formula & space group & system & theory & remark & substitution energy [eV] \\
\hline
CuAsSe & Pnma & Si substituting for As, 1 in 8 & r²SCAN & - & -0.13 \\
HfCu₄Zn₄ & No. 139 & indium on the zinc site (In_Zn), site fraction 1/12 & r²SCAN+SOC & doubtful: it includes the strain energy of another functional's geometry & 0.38 \\
SnSb₁₁ & No. 156 & bismuth on the tin site (Bi_Sn), site fraction 1/4 & DFT-LDA & doubtful: it includes the strain energy of another functional's geometry & -0.04 \\
orthorhombic Ba₂SiO₄ & - & magnesium on the barium site (Mg_Ba) (20-fold site), site fraction 1/8 & HSE & doubtful: it includes the strain energy of another functional's geometry & 2.09 \\
antifluorite Li₂O & - & tin on the lithium site (Sn_Li), site fraction 1/16 & DFT-LDA & doubtful: it includes the strain energy of another functional's geometry & 5.95 \\
orthorhombic MgSiN₂ & - & platinum on the silicon site (Pt_Si), site fraction 1/8 & HSE & - & 8.69 \\
ordered Hf₀.₅Ti₀.₅Te₂ & No. 10 & tantalum on the hafnium site (Ta_Hf), site fraction 1/4 & HSE06+D3(BJ) & - & 1.83 \\
L12 TiPd₃ & No. 221 & sodium on the titanium site (Na_Ti), site fraction 1/8 & r²SCAN & - & 1.41 \\
Hg2OCl & P-1 & Ga substituting for Hg (2-fold site), 1 in 16 & PET-MAD-S 1.6 (machine-learned potential) & - & -2.39 \\
Sr2CuO3 & Immm & Mg substituting for Cu, 1 in 5 & GGA-PBEsol & - & -2.54 \\
thortveitite (Sc2Si2O7) & C2/m & As substituting for Sc, 1 in 8 & GGA-PBEsol & - & 7.31 \\
Sc7NiCl12 & R-3 & Zr substituting for Sc (next to 6 Cl), 1 in 14 & GGA-PBEsol & - & 1.59 \\
Mo9Pt2Ag & P2/m & Nb substituting for Mo (site 2 of 4), 1 in 18 & r²SCAN & - & -0.33 \\
alpha-AgAlO₂ & - & ruthenium on the aluminum site (Ru_Al), site fraction 1/7 & revTPSS & doubtful: it includes the strain energy of another functional's geometry & 6.37 \\
Hf3NbCN2 & I4mm & Si substituting for C, 1 in 5 & GGA-PBEsol & - & 4.04 \\
YNiSn & No. 157 & arsenic on the tin site (As_Sn), site fraction 1/9 & r²SCAN+rVV10+SOC & doubtful: it includes the strain energy of another functional's geometry & -0.32 \\
Mg₂AgGa₈ & No. 65 & aluminum on the gallium site (Al_Ga) (site 3 of 3), site fraction 1/24 & r²SCAN & - & 0.04 \\
W3SnS7Se & P3m1 & As substituting for S (site 7 of 7), 1 in 21 & r²SCAN & doubtful: it includes the strain energy of another functional's geometry & 1.89 \\
ζ′-Au₅Sn & - & niobium on the gold site (Nb_Au) (next to 10 Au and 2 Sn), site fraction 1/20 & SevenNet-l3i5 (machine-learned potential) & doubtful: it relaxed to a cell whose proportions differ from the given one's by over 8% & 0.16 \\
Cu₂ZnAsS₄ & No. 121 & chlorine on the sulfur site (Cl_S), site fraction 1/16 & r²SCAN+SOC & doubtful: it includes the strain energy of another functional's geometry & -1.10 \\
NbVSb₄ & No. 8 & tantalum on the niobium site (Ta_Nb), site fraction 1/6 & r²SCAN+SOC & doubtful: it includes the strain energy of another functional's geometry & 0.43 \\
Ti₄GaN₂ & No. 63 & germanium on the gallium site (Ge_Ga), site fraction 1/6 & HSE & - & -0.37 \\
PNO & No. 145 & silicon on the phosphorus site (Si_P), site fraction 1/18 & r²SCAN+D3(BJ)-ATM & doubtful: it includes the strain energy of another functional's geometry & -0.06 \\
CaPdRuGe₂ & No. 119 & copper on the palladium site (Cu_Pd), site fraction 1/5 & PET-OMAD-S (machine-learned potential) & - & 1.09 \\